{"compound": "Na2U2O7", "space_group": "C2/m", "method": "DFT-r2SCAN", "high-frequency dielectric constant ε∞ used in the polaron model": 4.03}
{"compound": "Na2ZnSnS4", "space_group": "Pc, monoclinic", "method": "DFT-r2SCAN", "high-frequency dielectric constant ε∞ used in the polaron model": 4.23, "total (electronic + ionic) dielectric constant used for polaron modeling": 7.1, "mean longitudinal optical phonon energy ħω_LO [meV]": 36}
{"compound": "HfSnO4", "space_group": "Cmmm, orthorhombic", "method": "perturbation theory for the dielectric response (r2SCAN)", "high-frequency dielectric constant ε∞ used in the polaron model": 4.17}
{"compound": "Cd2GeSiN4", "space_group": "I-4, tetragonal", "method": "DFT-r2SCAN", "high-frequency dielectric constant ε∞ used in the polaron model": 5.68, "total (electronic + ionic) dielectric constant used for polaron modeling": 11.2, "mean longitudinal optical phonon energy ħω_LO [meV]": 72}
{"compound": "Be2AsN3", "space_group": "Cmc21, orthorhombic", "method": "DFT-r2SCAN", "high-frequency dielectric constant ε∞ used in the polaron model": 4.90, "total (electronic + ionic) dielectric constant used for polaron modeling": 9.1, "mean longitudinal optical phonon energy ħω_LO [meV]": 112}
{"compound": "Sr2ZnN2", "space_group": "I4/mmm", "method": "DFT-r2SCAN", "high-frequency dielectric constant ε∞ used in the polaron model": 5.62, "total (electronic + ionic) dielectric constant used for polaron modeling": 15.4, "mean longitudinal optical phonon energy ħω_LO [meV]": 46}
{"compound": "orthorhombic zinc germanium dinitride", "method": "perturbation theory for the dielectric response (r2SCAN)", "high-frequency dielectric constant ε∞ used in the polaron model": 5.49}
{"compound": "MgO", "space_group": "Fm-3m", "method": "DFT-r2SCAN", "high-frequency dielectric constant ε∞ used in the polaron model": 3.00, "total (electronic + ionic) dielectric constant used for polaron modeling": 9.8, "mean longitudinal optical phonon energy ħω_LO [meV]": 89}